Calculated properties

CuPRu (F-43m) / r²SCAN+SOC / cell volume per atom 13.4 A^3/atom
InGa2AlSb4 (P3m1) / MGGAC / reciprocal of the direction-averaged inverse hole effective mass 0.212 m_e
AgAsCa2 (Fm-3m) / PET-MAD-S 1.6 (machine-learned potential) / cell volume per atom 24.1 A^3/atom
Bi2O8Sb4Te (P-1) / optB88-vdW / theoretical Eg 1.51 eV
Al3Cu2GaO8 (R-3m) / GGA-PBEsol / bulk modulus 193 GPa
zinc telluride (R3m) / DSH / theoretical Eg 2.68 eV; vs experimental value: ZnTe (F-43m): band gap 2.3 eV (bulk)
Ba4CoCuAg2N2 (I4/mmm) / r²SCAN / density ρ 6.257 g/cm³ / mean nearest-neighbor separation 2.556 Å / a 8.231 Å / mean distance between the barium site and the 2 closest atoms 2.910 Å
CaO2SSn (P4mm) / WC (remark: doubtful) / reciprocal of the direction-averaged inverse hole effective mass 1.150 m_e
Mo3Nb2Ti (P4/mmm) / HSE / near-Fermi-level density of states (DOS, window half-width ≈ 0.2 eV) 0.904 states/eV per atom
KAgH3 (I4/mmm) / PET-OMat-S (machine-learned potential) / heat of formation -0.01 eV per atom
NaSc2BiO6 (R3), at 8 GPa / PET-MAD-S 1.6 (machine-learned potential) / cell volume per atom 12.0 A^3/atom
ZrScRu2Co4C2 (I4/mmm) / HISS / theoretical Eg 0.00 eV
Al3IrPt2 (Cmmm) / WC / near-Fermi-level density of states (DOS, window half-width ≈ 0.2 eV) 0.343 states/eV per atom
SnO2 (I-4) / GGA-PBEsol / theoretical Eg 2.38 eV; vs experimental value: SnO2 (P42/mnm): band gap 3.5 eV (n-type electrode)
SrAuZnSi2 (I-4m2) / HSE12s / theoretical Eg 0.00 eV
Ba2CoSn (R3m) / GGA-PBEsol / lowest optical phonon frequency at Γ (imaginary shown as negative) 54.49 cm-1